Calculated properties

## MnFe6Ga intermetallic (space group No. 187)
r²SCAN results
largest atom-resolved magnetic moment: 3.91 Bohr magnetons
net magnetization: 1.22 T
Fermi-level spin polarization magnitude: 50 %
E(lowest non-FM order) − E(FM): -30 meV per magnetic atom

## BaYZrPdAu (space group No. 59)
r²SCAN results
remark: the magnetic order is undecided
largest atom-resolved magnetic moment: 0.08 Bohr magnetons
net magnetization: 0.00 T
Fermi-level spin polarization magnitude: 5 %

## NaCo2F6 (sodium cobalt fluoride) (space group No. 149)
r2SCAN+U results
largest atom-resolved magnetic moment: 3.13 Bohr magnetons
net magnetization: 0.11 T
E(lowest non-FM order) − E(FM): -57 meV per magnetic atom

## YMoSe3 (space group R32)
r2SCAN+rVV10 results
largest atom-resolved magnetic moment: 1.98 Bohr magnetons
net magnetization: 0.00 T
E(lowest non-FM order) − E(FM): -39 meV per magnetic atom

## V5Mn2Zn3 intermetallic (space group No. 25)
r²SCAN results
largest atom-resolved magnetic moment: 3.12 Bohr magnetons
net magnetization: 0.06 T
Fermi-level spin polarization magnitude: 6 %

## Cu2HgRuSe4 (space group P21/m)
r2SCAN+rVV10 results
remark: the magnetic order is undecided
largest atom-resolved magnetic moment: 0.18 Bohr magnetons
net magnetization: 0.00 T
Fermi-level spin polarization magnitude: 0.00 %
E(lowest non-FM order) − E(FM): -2 meV per magnetic atom

## Zn4Fe11O20 (zinc iron oxide) (space group No. 88)
r2SCAN+U results
largest atom-resolved magnetic moment: 4.02 Bohr magnetons
net magnetization: 0.00 T
E(lowest non-FM order) − E(FM): -32 meV per magnetic atom

## Cu2Co3O4 (copper cobalt oxide) (space group No. 166)
r2SCAN+U results
largest atom-resolved magnetic moment: 2.34 Bohr magnetons
net magnetization: 0.00 T
Fermi-level spin polarization magnitude: 0.00 %
E(lowest non-FM order) − E(FM): -113 meV per magnetic atom

## FeTa3N6 (iron tantalum nitride) (space group No. 12)
r2SCAN+rVV10 results
largest atom-resolved magnetic moment: 3.22 Bohr magnetons
net magnetization: 0.00 T
Fermi-level spin polarization magnitude: 0.00 %
E(lowest non-FM order) − E(FM): -194 meV per magnetic atom

## Co2Ga3 intermetallic (space group No. 139)
r²SCAN results
remark: the magnetic order is undecided
largest atom-resolved magnetic moment: 2.14 Bohr magnetons
net magnetization: 0.27 T
Fermi-level spin polarization magnitude: 22 %
E(lowest non-FM order) − E(FM): 0.0 meV per magnetic atom

## CuGaO(AsO4) (space group No. 62)
r2SCAN+U results
largest atom-resolved magnetic moment: 0.72 Bohr magnetons
net magnetization: 0.00 T
E(lowest non-FM order) − E(FM): -1.7 meV per magnetic atom

## TmFe8Si4 (thulium iron silicide) (space group No. 139)
r²SCAN results
remark: 4f moments left out
largest atom-resolved magnetic moment: 2.66 Bohr magnetons
net magnetization: 1.34 T
Fermi-level spin polarization magnitude: 41 %
E(lowest non-FM order) − E(FM): 7 meV per magnetic atom

## Ir3MoO8 (space group Immm)
r²SCAN results
largest atom-resolved magnetic moment: 0.61 Bohr magnetons
net magnetization: 0.00 T
Fermi-level spin polarization magnitude: 0.00 %
E(lowest non-FM order) − E(FM): -24.2 meV per magnetic atom

## alpha-ferric oxide
HSE results
largest atom-resolved magnetic moment: 3.93 Bohr magnetons
net magnetization: 0.00 T
E(lowest non-FM order) − E(FM): -245 meV per magnetic atom
observed: ordered moment 5 μB (α, corundum, for Fe, approximate, neutron diffraction), saturation magnetisation 0.00276 T (hematite, weak net moment of antiferromagnet)

## Sr3YFeN4 (strontium yttrium iron nitride) (space group No. 4)
r²SCAN results
remark: the magnetic order is undecided
largest atom-resolved magnetic moment: 2.00 Bohr magnetons
net magnetization: 0.00 T
Fermi-level spin polarization magnitude: 0.00 %
E(lowest non-FM order) − E(FM): -38 meV per magnetic atom

## Cs4BiCu6SbF22 (space group No. 6)
r2SCAN+U results
remark: the magnetic order is undecided
largest atom-resolved magnetic moment: 0.81 Bohr magnetons
net magnetization: 0.04 T
E(lowest non-FM order) − E(FM): -12 meV per magnetic atom

## CuHgCl4 (copper mercury chloride) (space group No. 14)
r2SCAN+rVV10 results
remark: the magnetic order is undecided
largest atom-resolved magnetic moment: 0.57 Bohr magnetons
net magnetization: 0.09 T
E(lowest non-FM order) − E(FM): 3 meV per magnetic atom

## lammerite (copper(II) arsenate)
r2SCAN+U results
remark: the magnetic order is undecided
largest atom-resolved magnetic moment: 0.73 Bohr magnetons
net magnetization: 0.08 T
E(lowest non-FM order) − E(FM): -10 meV per magnetic atom

## Cu6FeO8 (copper iron oxide) (space group No. 225)
r²SCAN results
largest atom-resolved magnetic moment: 3.98 Bohr magnetons
net magnetization: 0.25 T
Fermi-level spin polarization magnitude: 16 %
E(lowest non-FM order) − E(FM): 34 meV per magnetic atom

## CuMnOSe (space group No. 59)
r²SCAN results
remark: the magnetic order is undecided
largest atom-resolved magnetic moment: 3.56 Bohr magnetons
net magnetization: 0.00 T
Fermi-level spin polarization magnitude: 0.00 %
E(lowest non-FM order) − E(FM): -3 meV per magnetic atom

## ScHf5Nb2Mn8Fe3 (space group No. 187)
r²SCAN results
largest atom-resolved magnetic moment: 3.08 Bohr magnetons
net magnetization: 0.18 T
Fermi-level spin polarization magnitude: 15 %
E(lowest non-FM order) − E(FM): -119 meV per magnetic atom

## CsCu4MgCoF18 (space group No. 47)
r2SCAN+U results
largest atom-resolved magnetic moment: 3.12 Bohr magnetons
net magnetization: 0.00 T
E(lowest non-FM order) − E(FM): -211.7 meV per magnetic atom

## NiAl3SiN5 (space group No. 160)
r²SCAN results
largest atom-resolved magnetic moment: 0.50 Bohr magnetons
net magnetization: 0.00 T
Fermi-level spin polarization magnitude: 0.00 %
E(lowest non-FM order) − E(FM): -21 meV per magnetic atom

## Ca2Au2O3 (calcium gold oxide) (space group No. 25)
r²SCAN results
remark: the magnetic order is undecided
largest atom-resolved magnetic moment: 0.14 Bohr magnetons

## TiMn3RuP4 (titanium manganese ruthenium phosphide) (space group No. 12)
r2SCAN+rVV10 results
largest atom-resolved magnetic moment: 3.26 Bohr magnetons
net magnetization: 0.00 T
Fermi-level spin polarization magnitude: 0.00 %
E(lowest non-FM order) − E(FM): -98 meV per magnetic atom

## Sc2Co3Ni5 intermetallic (space group No. 166)
r²SCAN results
largest atom-resolved magnetic moment: 1.92 Bohr magnetons
net magnetization: 0.56 T
Fermi-level spin polarization magnitude: 49 %
E(lowest non-FM order) − E(FM): 4 meV per magnetic atom

## Sn2VO3 (tin vanadium oxide) (space group No. 2)
r2SCAN+U+rVV10 results
remark: the magnetic order is undecided
largest atom-resolved magnetic moment: 1.53 Bohr magnetons
net magnetization: 0.00 T
Fermi-level spin polarization magnitude: 0.00 %
E(lowest non-FM order) − E(FM): -6.6 meV per magnetic atom

## Sr2Ti2AsF5 (space group No. 4)
r2SCAN+U results
remark: the magnetic order is undecided
largest atom-resolved magnetic moment: 1.21 Bohr magnetons
net magnetization: 0.04 T
Fermi-level spin polarization magnitude: 7 %

## YHfSi (yttrium hafnium silicide) (space group No. 129)
r²SCAN results
remark: the magnetic order is undecided
largest atom-resolved magnetic moment: 0.15 Bohr magnetons
net magnetization: 0.01 T
Fermi-level spin polarization magnitude: 19 %
E(lowest non-FM order) − E(FM): 1 meV per magnetic atom

## MgHfMn2 intermetallic (space group No. 143)
r²SCAN results
largest atom-resolved magnetic moment: 3.51 Bohr magnetons
net magnetization: 0.00 T
Fermi-level spin polarization magnitude: 0.00 %

## Re2FePt intermetallic (space group No. 187)
r²SCAN results
largest atom-resolved magnetic moment: 2.64 Bohr magnetons
net magnetization: 0.00 T
Fermi-level spin polarization magnitude: 0.00 %
E(lowest non-FM order) − E(FM): -187 meV per magnetic atom

## Rb2NaMnH6 (rubidium sodium manganese hydride) (space group No. 225)
r²SCAN results
largest atom-resolved magnetic moment: 3.07 Bohr magnetons
net magnetization: 0.31 T
Fermi-level spin polarization magnitude: 100 %
E(lowest non-FM order) − E(FM): 26 meV per magnetic atom